Computed values

crystal, system, functional, remark, result
pristine (111) facet of Cu, "ordered monolayer of the thiol C6HF5S (R-SH → RS* + ½ H2, R = pentafluorophenyl), 3.04 molecules per nm², 1 per cell", BEEF-vdW on rev-vdW-DF2 geometries, not checked against measurements, work function of the uncoated surface 4.97 eV
gaseous In(N(CH3)2)F2, -, ωB97X-D3(BJ), -, dipole moment 3.84 D